Simulation summary

1. HgCd₂NpO₆ (mercury cadmium neptunium oxide) (R3): DFT (r2SCAN) mean electron effective mass 2.10 electron masses